r2SCAN's bands fitted to HSE06's (with spin-orbit coupling) gives CsPN2 in Cmce (temperature: 600, bands: hse06, carriers: holes, doping: 19) a band gap of the bands used, in HSE06 with spin-orbit coupling of 4.06 eV. r2SCAN's bands fitted to HSE06's (with spin-orbit coupling) predicts that ZrSnSe4 in P-3m1 (temperature: 900, bands: hse06, carriers: electrons, doping: 19) has a band gap of the bands used, in HSE06 with spin-orbit coupling of 0.89 eV. r2SCAN's bands fitted to HSE06's (with spin-orbit coupling) predicts that Ag2HgGeSe2S2 in C2 has a band gap of the bands used, in HSE06 with spin-orbit coupling of 0.89 eV. r2SCAN's bands fitted to HSE06's (with spin-orbit coupling) predicts that Sb2TeS2 in C2/m has a band gap of the bands used, in HSE06 with spin-orbit coupling of 1.38 eV. r2SCAN's bands fitted to HSE06's (with spin-orbit coupling) gives NaSb3O4Br2 in Amm2 a band gap of the bands used, in HSE06 with spin-orbit coupling of 2.34 eV. r2SCAN's bands fitted to HSE06's (with spin-orbit coupling) gives ZnIn2Se4 in I-4 a band gap of the bands used, in HSE06 with spin-orbit coupling of 1.82 eV. r2SCAN's bands fitted to HSE06's (with spin-orbit coupling) predicts that Ag2BeGeSe4 in I-4 has a band gap of the bands used, in HSE06 with spin-orbit coupling of 1.63 eV. r2SCAN's bands fitted to HSE06's (with spin-orbit coupling) predicts that SiSe in P21/c (temperature: 600, bands: hse06, carriers: holes, doping: 19) has a band gap of the bands used, in HSE06 with spin-orbit coupling of 1.00 eV. r2SCAN's bands fitted to HSE06's (with spin-orbit coupling) predicts that As2Te2S in R-3m has a band gap of the bands used, in HSE06 with spin-orbit coupling of 0.83 eV. r2SCAN's bands fitted to HSE06's (with spin-orbit coupling) predicts that alpha-BiB3O6 in C2 has a band gap of the bands used, in HSE06 with spin-orbit coupling of 4.85 eV. r2SCAN's bands fitted to HSE06's (with spin-orbit coupling) gives defect chalcopyrite HgIn2Te4 a band gap of the bands used, in HSE06 with spin-orbit coupling of 1.03 eV. r2SCAN's bands fitted to HSE06's (with spin-orbit coupling) predicts that NaZn2InTe4 in I-42m has a band gap of the bands used, in HSE06 with spin-orbit coupling of 1.56 eV.